Crystal; Space group; measured; Theory; Result
barium pyrophosphate; C2/m, no. 12; -; GGA-PBE; calculated least direct gap 5.00 eV
tungsten(III) chloride; R-3, no. 148; -; r2SCAN+U; calculated least direct gap 4.24 eV
PdCu2Sr2O4Cl2; I4/mmm, no. 139; -; HSE06 hybrid DFT; calculated least direct gap 2.86 eV
CaRb2SiS4; I-42m, no. 121; -; HSE06 hybrid DFT; calculated least direct gap 4.59 eV
H2O4Cl2S; Cm, no. 8; -; r2SCAN+D4; calculated least direct gap 3.65 eV
InAlP2; Cm; Al0.5In0.5P (alloy, F-43m): smallest direct gap 2.61 eV (film, 6e+17 carriers per cm³, p-type cladding layer in laser structure, photoreflectance); HSEsol; "calculated least direct gap 2.49 eV; density 3.77 g/cm³; energy above competing phases 6 meV/atom"
CaLiAs; Pnma, no. 62; -; HSE06 hybrid DFT; calculated least direct gap 1.79 eV
CaPoF6; Pmn2_1, no. 31; -; HSE06 hybrid DFT; "calculated least direct gap 6.71 eV; density 5.65 g/cm³; energy above competing phases -21 meV/atom"
Ba2MnTeO6; Fm-3m; -; HSE06 hybrid DFT; "calculated least direct gap 2.56 eV; density 6.62 g/cm³; energy above competing phases -42 meV/atom"
FeCu3Cl6; R-3, no. 148; -; r2SCAN+rVV10; calculated least direct gap 0.20 eV
magnesium cobalt sulfide; Fd-3m, no. 227; -; HSE06 hybrid DFT; calculated least direct gap 2.61 eV
lithium hexafluorophosphate; Cmc2_1, no. 36; -; HSE06 hybrid DFT; calculated least direct gap 10.32 eV